r2SCAN meta-GGA gives an O atom (bonded to 4 In; 2.04 Å from the defect) at an O vacancy (charge +2; the missing O was bonded to 3 In; nearest metals In at 1.9 Å, In at 2.2 Å, In at 2.5 Å, In at 3.0 Å and In at 3.2 Å) in non-crystalline In-Zn oxide of metal composition In:Zn = 2:1 (remark: such values missed their lab check; a learned potential made the glass) a ¹⁷O quadrupole coupling constant (C_Q) of 3.02 MHz and an asymmetry η_Q of the quadrupole coupling tensor of 0.22.